Simulation summary

Task: estimate the PW6B95-D3(BJ)//ωB97X-D3(BJ) result for the reactant complex of the gas-phase ligand exchange AlHF2 + AlH3 → AlH2F + AlH2F (singlet) (remark: not checked against measurements).
Answer: relative enthalpy at 298 K (vs. separated reactants) -125.6 kJ mol⁻¹

Q: What does r2SCAN-D4//ωB97X-D3(BJ) give for an intermediate of the gas-phase ligand exchange PtF6 + SiH3N(CH3)2 → Pt(N(CH3)2)F5 + SiH3F (triplet, whose only reacting bonds are the old Pt-F and the new Si-F) (remark: not checked against measurements; strong spin-orbit coupling is left out)?
A: The relative enthalpy at 298 K (vs. separated reactants) is -197.4 kJ mol⁻¹.

Q: What does PW6B95-D3(BJ)//ωB97X-D3(BJ) give for the reactant complex of the gas-phase protolysis Nb(N(CH3)2)5 + N2H4 → Nb(N(CH3)2)4(NH2NH) + HN(CH3)2 (singlet) (remark: not checked against measurements)?
A: The relative enthalpy at 298 K (vs. separated reactants) is -43.4 kJ mol⁻¹.

Q: What does r2SCAN-D4//ωB97X-D3(BJ) give for the reactant complex of the gas-phase oxidative addition Rh(EtCp) + H2O → RhH(EtCp)(OH) (triplet) (remark: not checked against measurements)?
A: The relative enthalpy at 298 K (vs. separated reactants) is -69.3 kJ mol⁻¹.